Crystal & Symmetry & System & Functional & Remark & Result \\
\hline
4H-silicon carbide & P6₃mc, no. 186 & chlorine atom occupying a carbon lattice site complexed with a silicon-on-carbon antisite (Cl_C–Si_C), 4H polytype, charge +1, Cs symmetry, local vibrational mode: the 3rd highest of 3, mainly a stretch of Si-Si, in a phonon gap & DFT-r2SCAN & the structure may be metastable in r2SCAN & share of the mode's kinetic energy (on the defect's Si) 0.34; share of the mode's kinetic energy (on a Si 2.16 Å from the defect's Si) 0.26; share of the mode's kinetic energy (on a Si 2.12 Å from the defect's Si) 0.12; angle of the motion from the c axis (for the defect's Si) 24 degrees \\
monoclinic HfO2 & P21/c & interstitial B, charge +3, C1 symmetry, local vibrational mode: the 3rd highest of 3, mostly of atoms other than the defect's B & DFT-r2SCAN & the structure may be metastable in r2SCAN; may lie within the host's longitudinal optical band & share of the mode's kinetic energy (on an O 1.49 Å from the defect's B) 0.41; share of the mode's kinetic energy (on an O 1.52 Å from the defect's B) 0.19; share of the mode's kinetic energy (on an O 1.43 Å from the defect's B) 0.16; share of the mode's kinetic energy (on an O 1.46 Å from the defect's B) 0.12; share of the mode's kinetic energy (on the defect's B) 0.06 \\
diamond cubic silicon & - & carbon interstitial complexed with a nitrogen interstitial (Cᵢ–Nᵢ), charge -1, Cs symmetry, local vibrational mode: the 3rd highest of 6 & DFT-r2SCAN & - & share of the mode's kinetic energy (on the defect's C) 0.70; share of the mode's kinetic energy (on a Si 1.77 Å from the defect's N) 0.19; share of the mode's kinetic energy (on a Si 1.74 Å from the defect's N) 0.09; angle of the motion from a ⟨100⟩ direction (for the defect's C) 21 degrees \\
alpha-quartz silica & - & carbon atom occupying a silicon lattice site (C_Si), charge 0, C2 symmetry, local vibrational mode: the 5th highest of 6, in a phonon gap & DFT-r2SCAN & - & share of the mode's kinetic energy (on an O 1.38 Å from the defect's C, the higher in share of 2 such) 0.18; share of the mode's kinetic energy (on an O 1.38 Å from the defect's C, the lower in share of 2 such) 0.17; share of the mode's kinetic energy (on the defect's C) 0.16; share of the mode's kinetic energy (on a nearby Si, the highest in share of 4 such) 0.10; share of the mode's kinetic energy (on an O 1.40 Å from the defect's C, the higher in share of 2 such) 0.10; share of the mode's kinetic energy (on a nearby Si, the 2nd highest in share of 4 such) 0.10 \\
alpha-gallium nitride & - & boron atom occupying a gallium lattice site complexed with a zinc atom occupying a gallium lattice site (B_Ga–Zn_Ga), charge -1, C1 symmetry, local vibrational mode: the 4th highest of 8, mostly of atoms other than the defect's B, in a phonon gap & DFT-r2SCAN & - & share of the mode's kinetic energy (on an N 1.60 Å from the defect's B) 0.23; share of the mode's kinetic energy (on an N 1.68 Å from the defect's B) 0.18; share of the mode's kinetic energy (on an N 1.67 Å from the defect's B) 0.14; share of the mode's kinetic energy (on a nearby N, the higher in share of 2 such) 0.09; share of the mode's kinetic energy (on an N 1.70 Å from the defect's B) 0.08; share of the mode's kinetic energy (on a nearby N, the lower in share of 2 such) 0.04 \\